Computed values

formula & space group & case & functional & remark & surface formation energy [J/m^2] & lab value \\
\hline
calcium rhodium germanide CaRh₂Ge₂ & I4/mmm & (100) surface, 4.1 Å slab & r2SCAN & - & 1.51 & - \\
La-Ti-Ir-Ga compound LaTiIr₂Ga & I-4m2 & (100) surface, 8.1 Å slab & PBEsol & - & 1.62 & - \\
HfMoGe & Pnma & (001) surface, 16.5 Å film & BEEF-vdW & doubtful: it includes the strain energy of another functional's geometry & 2.19 & - \\
barium strontium chromium fluoride BaSr₂CrF₈ & P-1 & (110) surface, 7.1 Å slab & r2SCAN+rVV10 & - & 0.45 & - \\
La-Zn-In compound La₆ZnIn & I4/mmm & (100) surface, 7.9 Å slab & r2SCAN & - & 0.69 & - \\
lanthanum iridium platinum silicide LaIrPtSi₂ & P4/nmm & (100) surface, 8.4 Å slab & vdW-DF-cx & doubtful: it includes the strain energy of another functional's geometry & 1.91 & - \\
barium calcium sulfide Ba₂CaS₃ & Immm & (100) surface, 8.6 Å slab & SCAN & doubtful: it includes the strain energy of another functional's geometry & 0.77 & - \\
iridium silicide Ir₃Si & I4/mcm & (101) surface, 6.6 Å slab & SevenNet-l3i5 (machine-learned potential) & - & 1.98 & - \\
lithium tin arsenide LiSnAs & R-3m & (10-11) surface, 7.2 Å slab & GAM & - & 0.19 & - \\
Li2O & Pnma & (010) surface, 4.6 Å film & HSE06 & - & 0.81 & - \\
Ta-V-W compound TaVW₄ & P4/mmm & (110) surface, 6.7 Å slab & r2SCAN & - & 3.41 & - \\
Ba-Sr-Cu compound BaSr₂Cu & R-3m & (11-20) surface, 8.7 Å slab & PBEsol & - & 0.50 & - \\
Ag-Sn-Bi compound AgSn₂Bi & P2₁/m & (010) surface, 13.0 Å slab & r2SCAN & doubtful: it includes the strain energy of another functional's geometry & 0.51 & - \\
Cs2Ni3S4 & Fmmm & (110) surface, 5.0 Å film & PBEsol & - & 0.73 & - \\
(010) InGaNAs surface & Cm & 5.5 Å slab & r2SCAN+rVV10 & doubtful: it includes the strain energy of another functional's geometry & 0.64 & - \\
Ba-Ca-Mg compound Ba₃CaMg & Cmcm & (001) surface, 9.3 Å slab & PBEsol & - & 0.39 & - \\
nickel germanide Ni₃Ge₄ & C2/m & (001) surface, 9.3 Å slab & r2SCAN & - & 1.26 & - \\
Au-Cu-Sn compound Au₆CuSn₁₂ & R-3 & (11-20) surface, 12.1 Å slab & r2SCAN & - & 0.62 & - \\
(0001) Au surface & R-3m & 14.3 Å slab & PBEsol & - & 0.97 & Au (Fm-3m): mean surface energy = 1.41 J/m² (at melting point, in vacuum, zero creep) \\
NaO2Cl & C2/c & (010) surface, 12.9 Å film & HISS & doubtful: it includes the strain energy of another functional's geometry & 0.18 & - \\
Ni2AgIn & P-3m1 & (10-10) surface, 10.2 Å film & LDA & doubtful: it includes the strain energy of another functional's geometry & 1.55 & - \\
Al2BAs3 & Imm2 & (010) surface, 11.4 Å film & LAK & doubtful: it includes the strain energy of another functional's geometry & 1.11 & - \\
Ba-Zn-In compound BaZnIn₄ & Cmcm & (110) surface, 13.5 Å slab & HSE06 & doubtful: it includes the strain energy of another functional's geometry & 0.53 & - \\
LaAlO3 & C2/c & (010) surface, 9.8 Å film & revTPSS & doubtful: it includes the strain energy of another functional's geometry & 1.03 & - \\